Calculated properties

Hf2Pt2InSb (110) [I-42d, tetragonal], 8.9 Å film by mBEEF (remark: doubtful: it includes the strain energy of another functional's geometry) => surface energy 1.84 J m⁻²
YScSb (100) [P4/nmm, tetragonal], 8.6 Å film by MACE-MPA-0 (machine-learned potential) => surface energy 1.00 J m⁻²
CrPtNi3 (100) [C2/m, monoclinic], 19.0 Å film by HISS (remark: doubtful: it includes the strain energy of another functional's geometry) => surface energy 1.99 J m⁻²
CaSn2Te3 (11-20) [P-3m1, trigonal], 11.1 Å film by MACE-MPA-0 (machine-learned potential) => surface energy 0.36 J m⁻²